Calculated properties

| Compound | Symmetry | System | Functional | Remark | Result |
|---|---|---|---|---|---|
| Zr11VO24 | P1 | - | r2SCAN+U | the magnetic order is undecided | maximum on-site magnetic moment 0.76 Bohr magnetons; saturation magnetic polarisation Js 0.03 T; energetic preference for ferromagnetism over the lowest-lying alternative ordering 0.0 meV per magnetic atom |
| AuGaHfO3 | P2_1/c | - | r2SCAN+rVV10 | - | D_calc 10.91 g/cm^3; energy relative to the most stable decomposition products 81 meV atom⁻¹; cohesive energy of the solid 6.15 eV atom⁻¹; total DOS at the Fermi energy 0.03 per eV per atom |
| Mo3Mn | P4/nmm | (110)-oriented surface | DFT (r2SCAN) | - | WF 4.55 eV |
| AuSb2Xe2F12 | P-1 | - | hybrid DFT (HSE06) | - | calculated direct band gap 2.16 eV |